DFT results

| Crystal | Space group | System | Theory | Orientationally averaged κph at room temperature from the BTE with MLIP force constants [W/(m K)] | κL along the highest-κL direction (BTE, MLIP, 300 K) [W/(m K)] | Smallest principal value of the MLIP-based BTE lattice thermal conductivity tensor at room temperature [W/(m K)] | Lattice thermal conductivity anisotropy ratio κ_max/κ_min at room temperature (BTE, machine-learned potential) | Direction-averaged LTC in the isotopically pure limit at room temperature (MLP-based phonon BTE) [W/(m K)] | MLIP-predicted mean relative line width of the phonon modes at room temperature from the Peierls-Boltzmann equation [%] | measured |
|---|---|---|---|---|---|---|---|---|---|---|
| TiGeO4 | Cmmm | temperature: 300 | Boltzmann equation in PET-MAD, on a structure that the potential relaxed and DFT didn't | 18.89 | 25.36 | 14.53 | 1.75 | 19.19 | 2.45 | - |
| TaCu₃Te₃S | R3m | temperature: 300 | Boltzmann equation in PET-MAD, on a structure that the potential relaxed and DFT didn't | 5.02 | 5.06 | 5.00 | 1.01 | 5.10 | 2.00 | - |
| VMgO₂ | P4/mmm | temperature: 300 | Boltzmann equation in PET-OMat, on a structure that the potential relaxed and DFT didn't | 25.80 | 27.00 | 23.39 | 1.15 | 26.53 | 1.14 | - |
| Sc₆TeO₁₂ | R-3 | temperature: 300 | Boltzmann equation in PET-MAD, on a structure that the potential relaxed and DFT didn't | 2.85 | 3.27 | 2.63 | 1.24 | 2.85 | 3.02 | - |
| CdSnP₂ (cadmium tin phosphide) | I-42d | temperature: 300 | Boltzmann equation in PET-MAD, on a structure that the potential relaxed and DFT didn't | 17.75 | 18.08 | 17.59 | 1.03 | 18.60 | 0.54 | thermal conductivity = 14 W/(m K) (chalcopyrite, 300 K) |
| SnInZnP₃ | C222 | temperature: 300 | Boltzmann equation in PET-MAD, on a structure that the potential relaxed and DFT didn't | 33.35 | 35.50 | 30.17 | 1.18 | 36.21 | 0.37 | - |
| Bi₂PtNiTiCa | I2₁2₁2₁ | temperature: 300 | Boltzmann equation in PET-MAD, on a structure that the potential relaxed and DFT didn't | 2.24 | 2.35 | 2.06 | 1.14 | 2.25 | 1.10 | - |
| CrGaF₆ | P312 | temperature: 300 | Boltzmann equation in PET-OMat, on a structure that the potential relaxed and DFT didn't | 11.33 | 14.88 | 9.56 | 1.56 | 11.37 | 1.55 | - |